Calculated properties

## P impurity in a Σ3 [11̄0](112) symmetric tilt boundary of FCC Cu, substituting for Cu, 6.39 solute atoms per nm²
LAK + Landauer transport results
remark: the same calculation in r2SCAN missed its lab check on pure metals' clean boundaries; may not be converged
solute contribution to the specific grain boundary resistance: 0.58 fΩ m²
specific resistance (resistance × area): 0.690 fΩ m²
average electron reflection coefficient: 43.7 %
Landauer G/A: 0.6332 ×10¹⁵ S/m²

## the gas-phase dissociative electron attachment e⁻ + Hmmp → CH3OCH2C(CH3)OH + CH3⁻, parent molecule: 1-methoxy-2-methyl-2-propanol
B2GP-PLYP-D3(BJ)//ωB97X-D3(BJ) results
remark: not checked against measurements
minimum energy thermochemically required for the reaction at 0 K: 3.57 eV

## isolated Ge⁰–Mo⁰ atom pair, lowest electronic state found, classical scattering by the repulsive part of the potential, by centre-of-mass energy
scalar-relativistic MP2 results
remark: not checked against measurements
transport cross section at 100 eV: 4.35 Å²
transport cross section at 300 eV: 2.70 Å²
transport cross section at 1000 eV: 1.46 Å²

## diamond-structure Si (Fd-3m) in which Ga replaces 1.85% of the atoms (N_Ga = 9.2×10²⁰ cm⁻³), periodic array of neutral dopants, at the undoped r2SCAN lattice, no spin-orbit coupling
TASK on r²SCAN geometries results
remark: the same calculation in HSE06 missed its lab check
conductivity effective mass of the undoped host with the same number of holes in the rigid-band model: 0.338 m_0
unscreened plasma frequency ħω_p (rigid-band model of the undoped host, same hole density): 1.93 eV

## methyl-terminated OSG (SiCOH) with Me/Si ≈ 0.67 (Si₂₇C₁₈O₄₅H₅₄ cell), one CH4 molecule, at one cell's lowest site, centred 1.04 Å from the nearest atom of the undisturbed glass, closest contact H to H 2.46 Å, at rest
r²SCAN+rVV10 results
remark: the glass is a bond-switching model
net Bader charge on the molecule: 0.01 e
internuclear distance of the longest bond in the molecule: 1.092 angstrom
displacement of the most displaced atom of the amorphous host: 2.15 angstrom
glass deformation energy E_def: 0.06 eV
residual E_strain (gas removed): 0.04 eV

## amorphous Ga₂O₃ (a-Ga₂O₃), Ga atom (bonded to 5 O; 3.81 Å from the defect) at interstitial H (charge +1; as a hydroxyl; nearest metals Ga at 2.5 Å, Ga at 2.6 Å, Ga at 2.9 Å, Ga at 3.0 Å and Ga at 3.3 Å)
LAK on r²SCAN geometries results
remark: such values missed their lab check; a learned potential made the glass
⁷¹Ga quadrupolar coupling constant C_Q: 15.8 MHz

## isolated As⁰–Tl⁰ atom pair, lowest electronic state found, relative to the separate atoms
scalar-relativistic MP2 results
remark: not checked against measurements
interatomic potential energy U(r) at r = 0.9 Å: 362.6 eV
interatomic potential energy U(r) at r = 1 Å: 223.3 eV

## (0001)-oriented β-Si₃N₄ covered by NH₂ and NH species at respective areal densities of 6.0 and 6.0 per nm², etch step (*N)2(*NH)GeF + HCl(g) → (*N)2GeClF···*NH2 (HCl adding across the Ge-N back bond (to *NH); Ge in place of the reacting Si atom), 1.50 nm² cell
r²SCAN+rVV10 results
remark: a proton is already shared or passed in the adsorbed state
ΔE_ZPE, adsorbed reactant to TS: -0.14 eV
zero-point contribution to the adsorption energy of the reactant: 0.14 eV

## reaction HF + Si(OH)₃(N(SiH₃)₂) → SiF(OH)₃ + SiH₃(NHSiH₃) in aqueous solution, undissociated molecules at 1 mol/L in pure water, no explicit solvent
ωB97M-V/SMD//B3LYP-D4 results
remark: checked against only a few measurements; the continuum hydrates HF too weakly
reaction Gibbs energy Δ_rG at 25 °C: -73.8 kJ/mol
electronic reaction energy: -60.0 kJ/mol

## amorphous Al2O3 with 7.2 OH per nm², reaction C4H11O3Si* + H* → C4H10 + H2O3Si* at a full inhibitor layer of butyltrihydroxysilane (bound by Si(nBu)(OH)3 + OH* → SiC4H11O3* + H2O; 3.6 per nm²), 1.11 nm² cell
ωB97M-V//r²SCAN+rVV10 results
remark: r2SCAN+rVV10 missed its lab check on layers' densities and losses; one patch of a glass that a learned potential made; the slab has a lower form
energy change of reaction, with the products still adsorbed: -0.44 eV
reaction energy with products at infinite separation: 0.00 eV
energy required to desorb the gaseous product: 0.44 eV

## aqueous cleavage of the Si-P bond of SiH2(OH)-PH2 (a cluster model of phosphorus-doped silicon) by water, 3 further explicit waters, in pure water, an alternative to the lowest path found, direct path with no adduct
ωB97M-V/SMD//B3LYP-D4 results
remark: this method missed its lab check; rough, as a constrained structure stands in for a saddle
effective activation Gibbs energy at 25 °C (maximum rise above the lowest preceding minimum, reactants included): 116.6 kJ/mol

## hydroxylated (0001) surface of α-quartz SiO₂ with 9.7 geminal silanol groups nm⁻², etch step (*O)2Si(OH)2 + HF(g) + NH3(g) → (*O)SiF(OH)2 + *OH + NH3(g) (HF breaking the Si-O back bond, with NH3 as the proton's relay), 1.44 nm² cell
HSE06-D3(BJ)//r²SCAN+rVV10 results
remark: r2SCAN+rVV10 missed its lab check on barriers; a better way to the gas may need less; a lower path may exist
overall barrier including desorption (largest rise from any state to a later one): 1.78 eV

## Ni₂Si (Pnma, No. 62), Cu incorporated on the Ni sublattice, the 4c Ni site whose nearest neighbor is Si at 2.32 Å
RPBE results
remark: not checked against measurements
ΔE_f relative to the most stable Cu site (Ni-rich limit set by E_f = 0 for a native defect): 0.93 eV
ΔE_f relative to the most stable Cu site (Si-rich limit set by E_f = 0 for a native defect): 0.00 eV
formation energy above that of the most favorable Cu site, for chemical potentials at the middle of their allowed range: 0.00 eV

## gas-phase ion-pair formation e⁻ + ZnEt(OMe) → Zn(OMe)⁻ + C2H5⁺ + e⁻
B2GP-PLYP-D3(BJ)//ωB97X-D3(BJ) results
remark: not checked against measurements
minimum energy thermochemically required for the reaction at 0 K: 9.36 eV

## Mo(CH₂CHCH₂)(CH₂CHCH)* → Mo(CH₂CHCH₂)* + CH₂CHCH* on Mo(110)
rev-vdW-DF2 results
remark: this method missed its lab check; the barrier may be too low, as DFT didn't follow the whole path
activation energy from the adsorbed reactant: 0.90 eV

## OH/H₂O-terminated GaN(0001) (3:1, one ligand on every top Ga) after HF adsorption at 7.6 nm⁻², removal of one surface atom as GaF3(g), 1.05 nm² cell
r²SCAN+rVV10 results
remark: not checked against measurements; a rebuilt layer, which a real surface needn't reach; an upper bound; the polar slab has an unscreened field; the starting surface has a lower form
removal energy of the most easily removed site found, with surface species providing any ligands: 3.45 eV

## dimerized Si(100)-(2×1) slab with one Si–OH and one Si–H bond per dimer (all Si–OH on the same side of the row), band of the Hf-O stretch of O bonded to Hf and Si (mixed with the motion of the slab's own bonds; one mode per cell) at the reacting site after the step O-H* + Hf(NEtMe)4 → O-Hf(NEtMe)3* + HNEtMe, 1.2 nm² cell
PBEsol results
remark: not checked against measurements; the product may have lower forms; rough, from few k-points
infrared intensity per cell, sum of the two in-plane polarizations: 8.1 km/mol

## wurtzite ZnO, stress-free, space group P63mc
r²SCAN+rVV10 results
remark: not checked against measurements; the wurtzite cell's phonons weren't tested
smallest unit-cell parameter: 3.227 angstrom
middle lattice parameter: 3.229 angstrom
maximum cell edge length, max(a, b, c): 5.207 angstrom
formula unit volume V_fu: 23.50 Å3
greatest distance of any atom from its ideal site: 1.23 angstrom

## the reaction Rh(acac)3* → Rh(CH3C(O)CHC(CH2)O)(acac)2* + H* on Rh(111), acac: acetylacetonate
harmonic transition-state theory on r²SCAN+rVV10//rev-vdW-DF2 results
remark: the same calculation in rev-vdW-DF2 missed its lab check on barriers; the slab's lower magnetic state isn't used
log10 of the rate constant of the forward reaction in s⁻¹ at 200 °C: 10.7
log10 of the rate constant of the forward reaction in s⁻¹ at 300 °C: 11.1
log10 of the rate constant of the forward reaction in s⁻¹ at 400 °C: 11.4
log₁₀(k_−1/s⁻¹), reverse step, per site with θ = 1 for each reacting adsorbate, T = 300 °C: -2.7
base-10 logarithm of the reactive sticking coefficient at 300 °C: 0.0

## gas-phase reaction YF → Y + F
r²SCAN-D4//PBE0-D3(BJ) results
remark: not checked against measurements
ΔH_diss(298 K) of the bond: 661.7 kJ/mol

## adsorbed Mo monomer on clean W₂N(001) in the tetragonal β-Mo₂N-type phase
RPBE results
remark: the same calculation in r2SCAN+rVV10 missed its lab check on barriers; the adatom is metastable, as it's lower once it enters or rearranges the surface; the surface is metastable, as it has a lower form
adatom migration barrier for hopping in the most favourable direction: 0.953 eV

## the gas-phase dissociative electron attachment e⁻ + (CF3)2CO → CF3C(O)CF2⁻ + F, parent molecule: hexafluoroacetone
CCSD(T)//ωB97X-D3(BJ) results
remark: not checked against measurements
minimum energy thermochemically required for the reaction at 0 K: 2.37 eV

## 4H-CSi, F incorporated on the C sublattice, 4H polytype, hexagonal (h) C site, neutral, 1 unpaired electron, F relaxed off the site, 1e20 defects/cm³
HSE06 (partly with r²SCAN force constants) + T-matrix and Boltzmann transport results
remark: the same calculation in r2SCAN missed its lab check; leaves out scattering by the defect's spin or reorientation; may not be converged in the phonon mesh; from a small supercell, whose images affect the defect strongly; rough, as a distortion around the defect is nearly unstable
phonon thermal conductivity normal to the c-axis at 300 K: 163 W m⁻¹ K⁻¹
κ_ph(300 K) along c: 146 W m⁻¹ K⁻¹

## NbZn₂ Laves phase, r2SCAN structure
r²SCAN results
resistivity–mean free path product for transport along a, constant-λ approximation: 31.8 ×10⁻¹⁶ Ω m²
ρλ along the c axis at constant λ: 30.0 ×10⁻¹⁶ Ω m²
ρλ product (constant mean free path, from the direction-averaged conductivity): 31.2 ×10⁻¹⁶ Ω m²

## hydroxylated monoclinic ZrO₂(1̄11) surface (4.5 bridging OH/nm²), Xe atom (no bond to the surface) of reacted XeF2 (split into Xe (with no bond to the surface) and 2 × F (on Zr)), coverage 0.75 per nm²
PBEsol ΔSCF on r²SCAN+rVV10 geometries results
remark: not checked against measurements; other products may be lower
Xe 3d5/2 chemical shift referenced to the xenon atom bonded to 2 F in the free XeF₂ molecule: -4.36 eV

## gas-phase reaction SbH2(SiH3) → SbH2 + SiH3
a collision-limit estimate on PBE0-D3(BJ) results
remark: not checked against measurements
log₁₀ of the upper-bound high-pressure-limit rate coefficient in s⁻¹ at 200 °C: -9.1
log₁₀ of the upper-bound high-pressure-limit rate coefficient in s⁻¹ at 300 °C: -4.5
log₁₀ of the upper-bound high-pressure-limit rate coefficient in s⁻¹ at 400 °C: -1.3

## C-type O₃Y₂, interstitial H atom neighboring F incorporated on the O sublattice, in its lowest form at each charge
DD-r²SCAN results
remark: not checked against measurements
(0/−) charge transition level above the VBM: 6.09 eV
pressure derivative of the (0/-1) level position above the valence-band maximum: 14 meV/GPa
pressure coefficient of the (0/-1) transition level relative to the conduction band, as depth below the CBM: 15 meV/GPa

## dangling bond of Si3≡Si• type near the Si(001)/HfO₂ interface, 0.7 Å into the Si from interface 2, the lower (001) face of Si against HfO2, total charge 0, reaction: Si• + HCl → Si-Cl + H
HISS results
remark: one path at one site in one model; the bonds that change differ from those named; the released atom ends up bonded, not free; an end point may not be fully relaxed; not checked against measurements
ΔE_IS vs. DB⁰ + HCl(g): 0.45 eV
transition-state energy, E_TS, with the bare neutral dangling bond and HCl in the gas phase as the energy zero: 0.64 eV
ΔE(∞), reactants and products each at infinite separation: 0.25 eV

## gaseous Zr(SH)2, name: bis(sulfanyl)zirconium
r²SCAN-D4//ωB97X-D3(BJ) results
remark: not checked against measurements
VDE (anion): 1.37 eV

## N₃Nb₄ (I4/mmm, No. 139), interstitial Al atom
PBEsol on r²SCAN geometries results
remark: not checked against measurements
E_sol(Al) vs. bulk Al: 4.77 eV

## V_OH defect (one H inside an O vacancy) in a-In-Ga-Zn-O with In:Ga:Zn = 1:2:1, mean over sites, Fermi level at the conduction band minimum, against ½O2 and ½H2
HSE06 results
remark: a learned potential made the glass; not checked against measurements
formation energy of the defect in the +1 charge state: 3.25 eV

## the aqueous cleavage of the Si-N bond of Si(NH2)2(OH)-NHSiH3 (a cluster model of silicon nitride) by F⁻ with NH4⁺, 3 further explicit waters, etchant at 1 mol/L, its parts already together, an alternative to the lowest path found, associative path
ωB97M-V/SMD//B3LYP-D4 results
remark: this method missed its lab check; ωB97M-V's Si-N barriers are far below those from measured etch rates
effective activation Gibbs energy at 25 °C (maximum rise above the lowest preceding minimum, reactants included): 55.9 kJ/mol